Computed values

amorphous InGaZnO4 cooled from the melt at 270 K/ps, Ga atom (bonded to 4 O at 1.82 to 1.88 Å), undefected host, quenched structure no. 2 by DFT-r2SCAN (remark: such values missed their lab check; a learned potential made the glass) -> ⁷¹Ga C_Q -17.5 MHz, η (EFG) 0.72